| Formula | Space group | System | Method | Energy relative to the unstrained cell [meV/atom] | Uniaxial stress, positive in tension [GPa] |
|---|---|---|---|---|---|
| CsBrF6 | R-3m | +1.5% uniaxial strain along [0001] | PET-MAD-S 1.6+D3(BJ) (machine-learned potential) | 0.216 | 0.248 |